DFT results

vdW-DF-cx run on GeSe2 (P41212) finished: conduction-band effective mass = 0.59 m₀
HSE06+D3 run on Al2S2Se (C2/m) finished: conduction-band effective mass = 0.62 m₀
MS1 run on Y2CI2 (P-3m1) finished: conduction-band effective mass = 0.47 m₀
rVV10 run on Mg2MnI6 (P-31m) (remark: doubtful) finished: conduction-band effective mass = 1.83 m₀
r²SCAN run on RbBrF2 (R-3m) finished: conduction-band effective mass = 1.15 m₀
HSE06 run on Rb2GeClI3 (Immm) finished: conduction-band effective mass = 0.15 m₀
r²SCAN run on Ba3SrO4 (Cmmm) (remark: doubtful) finished: conduction-band effective mass = 0.52 m₀
rev-vdW-DF2 run on α-MgCl2 (R-3m) finished: conduction-band effective mass = 0.37 m₀
PBEsol run on Cs2GeSeTe (P2_1/m) finished: conduction-band effective mass = 0.30 m₀
LDA run on LiH2N (C2/c), atomically thin sheet, thickness 1 layer finished: conduction-band effective mass = 0.66 m₀
GAM run on Hf3Pt2Se10 (C2/m) finished: conduction-band effective mass = 0.55 m₀
OFR2 run on TaOsSb (F-43m) finished: conduction-band effective mass = 0.32 m₀
PBEsol run on Ca4MgTe5 (Immm) (remark: doubtful) finished: conduction-band effective mass = 0.35 m₀
vdW-DF run on ZnIn2Se2S2 (Cmm2) finished: conduction-band effective mass = 0.15 m₀
LDA run on SrSbS2I (P2_1/m) finished: conduction-band effective mass = 0.33 m₀
r2SCAN+D3(BJ) run on ordered In0.25Ga0.75Se0.75S0.25 (Pm) finished: conduction-band effective mass = 0.17 m₀
HSE06+D3(BJ) run on Zr2Pt3Se10 (C2/m) (remark: doubtful) finished: conduction-band effective mass = 0.65 m₀
r²SCAN run on ordered PbSnS1.5Se0.5 (P4mm) (remark: doubtful: the gap is so narrow that the bands may be inverted) finished: conduction-band effective mass = 0.23 m₀
r²SCAN run on ordered Ba0.5Sr0.5In2P2 (P2/m) finished: conduction-band effective mass = 0.09 m₀
HLE17 run on K2SeSO8 (P1) (remark: doubtful) finished: conduction-band effective mass = 4.87 m₀
r²SCAN run on double perovskite La2ZnPtO6 (remark: doubtful) finished: conduction-band effective mass = 1.16 m₀
PBEsol run on InGa2B2N5 (P1) (remark: doubtful: it relaxed to a cell whose proportions differ from the given one's by over 8%) finished: conduction-band effective mass = 0.31 m₀
HSE06+D3(BJ) run on ordered In0.875Ga0.125Se (Cm), atomically thin sheet, 2L finished: conduction-band effective mass = 0.17 m₀
r²SCAN run on Cs4Pb3GeSb4 (Cm) finished: conduction-band effective mass = 0.27 m₀
r²SCAN run on Na2HgSnSe4 (I-4) finished: conduction-band effective mass = 0.24 m₀
LDA run on Cu2HPS4 (P1) finished: conduction-band effective mass = 0.50 m₀
LDA run on HgI2 (I4_1/amd) finished: conduction-band effective mass = 0.21 m₀ [measured: HgI2 (phase not stated): electron mass = 0.39 m_e (along c, polaron mass, at 5 K or lower, cyclotron resonance)]
r2SCAN+rVV10 run on ScSbSe2Te (Cm), atomically thin sheet, 2L (remark: doubtful: the gap is so narrow that the bands may be inverted) finished: conduction-band effective mass = 0.35 m₀
PBEsol run on Y3LaO6 (R-3) finished: conduction-band effective mass = 0.47 m₀
LDA run on SiBiTe3 (P-31m) (remark: doubtful) finished: conduction-band effective mass = 0.11 m₀
LDA run on NaLi3C4N4 (Pm) finished: conduction-band effective mass = 1.58 m₀
WC run on Zn3SiGe2C3S3 (P31m) finished: conduction-band effective mass = 0.34 m₀